* α-cristobalite SiO2(101) slab bearing 4.9 single silanols (≡Si-OH) per square nanometer of surface, band of the torsion of OH bonded to Si (2 modes per cell) at the reacting site before the step O-HfCl3* + glycol → O-HfCl2(OCH2CH2OH)* + HCl (earlier: HfCl4 binds at O-H and loses Cl as HCl), A_cell = 1.6 nm²: DFT (PBEsol) (remark: such values missed their lab check in r2SCAN+rVV10; less sure, as it couples to atoms that were held) intensity-weighted mean harmonic frequency 544 cm-1
* clean GaSb(110), reaction Sn (adatom) + Ga (top layer) → Sn (top layer) + Ga (adatom) (incorporation of an adatom), 1.58 nm² cell: r2SCAN+rVV10 (remark: not checked against measurements) incorporation energy (negative if favourable) -0.10 eV
* amorphous InGaZnO4 with 6.9 OH per nm², Sn atom (in C5H14NOSn; bonded to O, C and N, and to 2 O of the surface) of the adsorbed product of the step O-Sn(iPr)(NMe2)2* + H2O → O-Sn(iPr)(NMe2)(OH)* + HNMe2 (earlier: Sn(iPr)(NMe2)3 binds at O-H and loses NMe2 as HNMe2), coverage 0.86 per nm²: PBEsol ΔSCF on r2SCAN+rVV10 geometries (remark: its lab check passed, but had no case like this; one small patch, and a learned potential made the glass; the surface is metastable, as it has a lower form; its calibration, in a metal, may not carry over; the product may have lower forms) EB(Sn 3d5/2) (adsorbate-free surface E_vac = 0, calibrated to one experimental line) 490.90 eV
* the second transition state in the aqueous cleavage of the Si-H bond of Si(GeH3)3-H (a cluster model of SiGe) by NH2O⁻, 3 further explicit waters, etchant at 1 mol/L, associative path; at this point: Si-H breaks and H transfer: ωB97M-V/SMD//B3LYP-D4 bond order (Wiberg) of the Si–H linkage to the departing fragment 0.14, IAO charge on the central Si atom 0.55 e, q_IAO(leaving H) -0.26 e
* gas-phase reaction HfCpCl3 + Si(OCH3)(OSiH3)3 → Hf(CH3O)CpCl2 + SiCl(OSiH3)3, second reactant: a molecular model of a methoxy group; surface modeled: silica: ωB97X-D3(BJ) change in entropy from reactants to products at 298 K and 1 bar -5.2 J/(mol K)
* rutile GeO2:Sn (P42/mnm) with Sn_Ge on 2.08% of Ge sites, 7.5×10²⁰ cm⁻³, neutral dopants in a periodic supercell, undoped r2SCAN lattice parameters, without SOC: LAK on r2SCAN geometries (remark: not checked against measurements) scattering potential of the dopant for conduction electrons (product of cell volume and r.m.s. matrix element, wave vector change 0.62 Å⁻¹, 1.07 eV from the band edge) 8 eV Å³
* rutile (titanium dioxide), defect pair of a gallium-for-titanium substitution and a hydrogen interstitial, charge state -1, total spin 1/2, approximate point group C1: DD-PBE0 on HSE06 geometries total spin population on the Ga atoms 0.00 electrons, total spin population on the H atoms 0.00 electrons, total spin population on the O atoms 0.04 electrons, total spin population on the Ti atoms 0.96 electrons
* beta-gallium oxide in C2/m, No. 12, defect pair of an iron-for-gallium substitution and a magnesium-for-gallium substitution, charge 0, spin 2, on the Ga site with 6 O at a mean 2.00 Å and the Ga site with 6 O at a mean 2.00 Å, about C1 symmetry, nucleus: Ga with 6 O at 1.92 to 2.11 Å, 3.06 Å from the atom with the most spin: hybrid DFT (HSE06) e²qQ/h for ⁶⁹Ga 14.2 MHz, asymmetry parameter η 0.39, ∫(ρ↑ − ρ↓) dV over the atom's Voronoi cell 0.003 electrons, s-orbital spin population in the atom's PAW sphere 0.002 electrons, Np↑ − Np↓ in the atom's PAW sphere 0.002 electrons
* the reaction TiO(CH3CH(CH3)O)3* → Ti(CH3CH(CH3)O)3* + O* on N/Ti-terminated TiN(100): r2SCAN+rVV10//rev-vdW-DF2 (remark: the same calculation in rev-vdW-DF2 missed its lab check) Ea from the adsorbed reactant 2.73 eV
* interstitially incorporated Sb in amorphous Hf41Si11N48, inserted into the largest voids, then relaxed, average over sites: PBEsol on r2SCAN geometries (remark: not checked against measurements; a learned potential made the glass) solution energy referenced to bulk Sb 0.84 eV
* adsorbate-free wurtzite-type ZnO(10-10), surface O atom (bonded to 2 Zn, and to Al of the adsorbate; 0.1 Å above the adsorbate-free surface's top heavy atom) beside the adsorbed product of the step AlMe2* → AlMe* + Me* (earlier: AlMe3 monomer dissociates at its bond to Me), at a coverage of 0.75/nm²: r2SCAN+rVV10 (remark: the product may have lower forms) smallest bonded O–Zn distance 1.90 Å, max. O-Zn bond distance 1.92 Å, O–Al bond length to the adsorbate 1.76 Å
* Si on Ga's site with added H near the interface of pseudomorphic Al0.25Ga0.75N on GaN(0001), 4.2 Å into the Al0.25Ga0.75N from interface 1, the Ga face, (0001), of GaN against Al0.25Ga0.75N: HISS (remark: one site in one model; the passivant doesn't stay bonded at the defect; not checked against measurements) energy required to remove the H atom to a free neutral atom at fixed defect charge +1 -0.69 eV